First-principles data

Q: What does TASK give for V_O + 2H near the interface of a-Al2O3 on bixbyite In2O3(001) (located in bixbyite-type In2O3 at a distance of 4.7 Å from interface 1) (remark: one site in one model; a metastable level in HSE06; the passivant doesn't stay bonded at the defect; the same calculation in HSE06 missed its lab check)?
A: The position of the +4/+3 defect level above the bixbyite In2O3 valence band maximum is 2.02 eV and the position of the +3/+2 defect level above the bixbyite In2O3 valence band maximum is 0.31 eV.